With HSE06, we obtain for rhombohedral lanthanum aluminum oxide in R-3c, no. 167 a calculated energy gap of 5.31 eV. Experiment gives it a band gap of 5.6 eV (perovskite).
With r2SCAN, we obtain for monoclinic Ca2VAsO7 in Cm, no. 8 (remark: without LO-TO splitting) a top zone-centre optical mode of 937 cm^-1.
With HSE06, we obtain for tetragonal AgNi4Zn5 in P4/mmm, no. 123 a mean density of states in a window of roughly ±0.2 eV centred on EF of 0.238 states/eV per atom.
Calculations on cubic RhIrAl2 in Fm-3m, no. 225 with HSE06 yield a mean density of states in a window of roughly ±0.2 eV centred on EF of 0.201 states/eV per atom and a mean magnitude of the group velocity on the Fermi surface of 6.288 10⁵ m/s.
Calculations on rhombohedral SnBi2Se2Te2 in R3m, no. 160 (biaxially strained by +0.8% in the (0001) plane) with r2SCAN+rVV10 (remark: without LO-TO splitting) yield a top zone-centre optical mode of 167 cm^-1.
Calculations on 2H-silicon carbide (biaxially strained by -1.5% in the (11-20) plane) with GFN1-xTB (tight binding) yield a strain energy of 7.480 meV per atom and an average in-plane stress (tensile positive) of -7.157 GPa.
With r2SCAN+SOC, we obtain for rhombohedral PdPtH6 in R-3, no. 148 (biaxially strained by +1.6% in the (10-10) plane) a mean density of states in a window of roughly ±0.2 eV centred on EF of 0.127 states/eV per atom, a strain energy of 1.021 meV per atom and an average in-plane stress (tensile positive) of 1.247 GPa.
With PBEsol, we obtain for monoclinic Ag5Sn in C2, no. 5 a θD from elastic constants of 212.0 K.